DFT results

crystal	symmetry	case	theory	remark	result
the gas-phase dissociative ionization e⁻ + CF3CN → CF3 + CN⁺ + 2 e⁻	-	parent molecule: trifluoroacetonitrile	PBE0-D3(BJ)//ωB97X-D3(BJ)	-	thermochemical threshold energy at 0 K 18.76 eV
electron-induced loss of a singly charged oxygen cation from gas-phase Ni(O)H leaving neutral NiH and 2 free electrons	-	-	ωB97M-V//ωB97X-D3(BJ)	not checked against measurements; a ground state's spin is unsure	thermochemical threshold energy at 0 K 16.64 eV
amorphous HfO2 with 6.7 OH per nm²	-	reaction O-H* + PH2(tBu) → O-PH(tBu)* + H2 (PH2(tBu) = (tert-butyl)phosphine), 1.19 nm² cell	r²SCAN+rVV10	not checked against measurements; one patch of a glass that a learned potential made; other bonds change too; the gaseous product is hardly bound there	reaction energy (from the separated reactants to the adsorbed products) 0.64 eV
bare amorphous InGaZnO4	-	C atom (in C6H18N3Si; bonded to 3 H and N; C-N 1.48 Å) of reacted SiH(NMe2)3 (split into C6H18N3Si (on O and Zn) and H (on Ga)), coverage 0.86 per nm²	r²SCAN ΔSCF on r²SCAN+rVV10 geometries	not checked against measurements; one small patch, and a learned potential made the glass; other products may be lower	core-level C 1s binding-energy shift (relative to C bonded to 3 H and N in gaseous SiH(NMe2)3) 0.76 eV; initial-state part of the C 1s shift (relative to C bonded to 3 H and N in gaseous SiH(NMe2)3) 2.12 eV; final-state (screening) part of the C 1s shift (relative to C bonded to 3 H and N in gaseous SiH(NMe2)3) -1.36 eV
the aqueous equilibrium [Co(H2O)6]²⁺ + C4H4O4²⁻ ⇌ [Co(C4H4O4)(H2O)5] + H2O	-	ligand, in any protonation state: succinate	ωB97M-V/C-PCM//B3LYP-D4 with no outer waters	the same calculation in ωB97M-V/SMD missed its lab check	log10 of the binding constant at 25 °C 21.4
wurtzite GaN	P63mc	As on N's site next to As on N's site, in its lowest form at each charge	r2SCAN meta-GGA	not checked against measurements	lowest principal value of the elastic dipole (positive if it expands the crystal) (charge +2, Fermi level at the valence band top) 25.0 eV; middle principal value of the elastic dipole (positive if it expands the crystal) (charge +2, Fermi level at the valence band top) 46.1 eV; highest principal value of the elastic dipole (positive if it expands the crystal) (charge +2, Fermi level at the valence band top) 49.6 eV
surface-hydroxylated (0001) α-Al2O3 (areal density of bridging OH = 15.3 nm⁻²)	-	C atom (bonded to 2 H, C and In; one of 3 alike) of intact adsorbed InEt3, coverage 0.73 per nm²	r²SCAN+rVV10	-	bond length C-H 1.10 Å; bond length C-C 1.53 Å; bond length C-In 2.21 Å; height above the adsorbate-free surface's top heavy atom 3.0 Å
Ag(110)/wz-AlN(0001)/Ag(110) heterostructure under short-circuit conditions	-	8 cation planes thick, fcc Ag strained to fit the film, abrupt single-domain model, planes counted from the interface that the polarization points away from	r²SCAN+rVV10	not checked against measurements; the electrode is strained by up to 7.0%; an electrode reconstructed	mean cation Bader charge in cation plane 1 2.39 e; mean cation Bader charge in cation plane 2 2.40 e; mean cation Bader charge in cation plane 3 2.40 e; mean cation Bader charge in cation plane 4 2.40 e; mean cation Bader charge in cation plane 5 2.40 e; mean cation Bader charge in cation plane 6 2.40 e
one Ag atom on substrate-free monolayer 1H-WSe2 with a W-centred vacancy including three of its first-shell Se atoms (cut from the top face)	-	-	rev-vdW-DF2 on r²SCAN+rVV10 geometries	the same calculation in r2SCAN+rVV10 missed its lab check	binding energy (at its deepest site, against the free atom, positive if bound) 2.37 eV; energy relative to the free atom (at the transition state for passing through) -2.12 eV; energy relative to an adatom on the pristine sheet (at its deepest site) -1.78 eV; energy relative to an adatom on the pristine sheet (at the transition state for passing through) -1.53 eV
PtSe2/Ga2Se3 heterobilayer with polar α-In2Se3-type Ga2Se3	-	1×1 on 1×1 cells, the polar layer strained to fit, the polar layer's dipole away from PtSe2, which lies on its sixfold side	rev-vdW-DF2	not checked against measurements	interlayer binding energy 20.08 meV/Å²; interlayer spacing between the facing atomic planes 2.890 Å; electrostatic potential step (vacuum above minus below) -1.247 V
amorphous SiO2 with 4.1 OH per nm²	-	reaction PH3 → PH2* + H* (with the H going to the surface's O, opening one of the surface's Si-O bonds), 1.45 nm² cell	r²SCAN+rVV10	one patch of a glass that a learned potential made; the slab has a lower form	length of the new H-O bond in the product 0.96 Å; length of the new P-Si bond in the product 2.23 Å
diamond-cubic Ge	-	substitutional Cr atom, net spin 2 μB at charge 0 and 3 μB at charge -1	HISS	may be a broken-symmetry spin state; such values missed their lab check	vertical emission energy if radiative (electron capture at charge 0) 0.48 eV; vertical photoionization energy (electron release from charge -1) 0.75 eV; vertical emission energy if radiative (hole capture at charge -1) 0.31 eV; vertical photoionization energy (hole release from charge 0) 0.58 eV
rutile PtO2	P42/mnm	r2SCAN structure	DFT (PBEsol)	it has a gap, or nearly one, in some functional, so may be no metal; the lattice has imaginary phonons at 295 K in one or more functionals	mean Fermi velocity 3.00 ×10⁵ m/s
electron-induced loss of a singly charged hydrogen cation from gas-phase Si2H5 leaving neutral SiH3SiH and 2 free electrons	-	-	r²SCAN-D4//ωB97X-D3(BJ)	not checked against measurements	thermochemical threshold energy at 0 K 16.88 eV
isolated system of one neutral zinc atom and one neutral indium atom	-	lowest electronic state found	scalar-relativistic r²SCAN	-	energy of the next electron configuration found above the lowest (1.8 Å apart) 0.72 eV; energy of the next electron configuration found above the lowest (2.4 Å apart) 0.79 eV; energy of the next electron configuration found above the lowest (2.6 Å apart) 0.55 eV
gas-phase reaction SiMe2F2 → SiMe2F + F	-	-	PBE0-D3(BJ)	-	Si-F distance to the leaving ligand in the reactant 1.597 Å; total Wiberg-Mayer bond order to the leaving ligand 0.67; relaxed force constant of the bond that breaks 517 N/m; Bader charge on the leaving ligand in the reactant -0.86 e; electronic dissociation energy to unrelaxed fragments 664 kJ/mol